DFT results

Task: estimate the r²SCAN result for LaZn (Pnma).
Answer: calculated band gap E_g 0.00 eV
Experiment gives LaZn (B2, Pm-3m) a band gap of 0 eV (a metal, no gap).

Task: estimate the r²SCAN result for Ta3W2Rh (P4/mmm).
Answer: perceptual lightness L* 83, a* value -2, CIE b* 7 and CIE 1976 a,b chroma 8

Q: What does r²SCAN give for Pt3Sn2Sb (Cmcm)?
A: The electronic density of states N(E_F) with SO coupling is 0.39 per eV per atom.

Task: estimate the r2SCAN+rVV10 result for GdBi3O4Br4 (P4mm).
Answer: absolute local spin moment on Gd including SOC 6.83 Bohr magnetons